Computed values

| compound | space group | method | volume per atom [Å³/atom] |
|---|---|---|---|
| Cs2VAt5 | Fmm2 | r2SCAN+rVV10 | 50.2 |